Calculated properties

At the rev-vdW-DF2 with HSE06 band edges level, C on Y's site in orthorhombic YF3 in Pnma (with the pure elements as reservoirs) (remark: not checked against measurements) shows a formation energy with Fermi level in mid gap of 15.06 eV and a most stable charge with Fermi level in mid gap of -1 e.
At the r2SCAN+rVV10 with HSE06 band edges level, an Er(Mo) center in rhombohedral MoS2 (chemical potentials referenced to the elemental phases) (remark: the guest's 4f shell is frozen; not checked against measurements) shows a formation energy with Fermi level in mid gap of 0.23 eV and a most stable charge with Fermi level in mid gap of -1 e.
According to HSE06, an Au(Ga) center in cubic GaSb (chemical potentials referenced to the elemental phases) (remark: an unsure finite-size correction; not checked against measurements) has a formation energy with Fermi level in mid gap of 1.19 eV, a most stable charge with Fermi level in mid gap of -1 e, a formation energy with Fermi level at valence band top (charge 0) of 1.38 eV, a formation energy with Fermi level at valence band top (charge -1) of 1.63 eV and a formation energy with Fermi level at valence band top (charge -2) of 2.14 eV.
According to r2SCAN with HSE06 band edges, a Zr(Al) center in Al8SbAs7 in No. 216 (ordered alloy, 16e site, 4 As neighbours at a mean 2.48 Å, pure elements as reservoirs) (remark: not checked against measurements) has a formation energy with Fermi level in mid gap of 0.51 eV and a most stable charge with Fermi level in mid gap of 1 e.
At the HSE06 level, a Hf(Al) center in Al3InAs4 in No. 215 (atomically ordered alloy, each species in equilibrium with its pure elemental phase) (remark: a hybrid suits this metal reservoir poorly; not checked against measurements) shows a formation energy with Fermi level in mid gap of 0.84 eV, a most stable charge with Fermi level in mid gap of 1 e, a formation energy with Fermi level at valence band top (charge +1) of -0.24 eV and a formation energy with Fermi level at valence band top (charge 0) of 1.40 eV.
According to rev-vdW-DF2 with HSE06 band edges, a P(i) center in AlGa7As8 in No. 216 (atomically ordered alloy, each species in equilibrium with its pure elemental phase) (remark: a lower state may be missing; not checked against measurements) has a formation energy with Fermi level in mid gap of 3.14 eV and a most stable charge with Fermi level in mid gap of 0.00 e.
At the HSE06 level, interstitial Ar in Zn4SeS3 in P-43m (an ordered alloy, with the pure elements as reservoirs) (remark: a lower state may be missing; not checked against measurements) shows a formation energy with Fermi level in mid gap of 4.76 eV, a most stable charge with Fermi level in mid gap of 0.00 e, a formation energy with Fermi level at valence band top (charge +2) of 2.72 eV and a formation energy with Fermi level at valence band top (charge 0) of 4.76 eV.
At the HSE06 level, a Cl(Se) center in rock-salt PbSe in No. 225 (chemical potentials referenced to the elemental phases) (remark: not checked against measurements) shows a formation energy with Fermi level in mid gap of -0.72 eV, a most stable charge with Fermi level in mid gap of 1 e and a formation energy with Fermi level at valence band top (charge +1) of -1.08 eV.